DFT results

Compound & Symmetry & System & Method & Remark & Change in the relaxed work of separation per Ta atom (its segregation energy from the crystal to the new surface, negative if it embrittles) [eV] & Relative change in the relaxed work of separation (from the pure crystal's) [%] \\
\hline
aluminum & Fm$\bar{3}$m & cleavage along a (111) plane doped with Ta at Al sites, Γ_Ta = 3.63 nm⁻² (1 per 4 primitive 2D cells), cell charge q = 0, cleaved between atomic planes spaced by 2.30 Å & r2SCAN+rVV10 on r2SCAN geometries & the same calculation in r2SCAN missed its lab check & 0.43 & 11.5 \\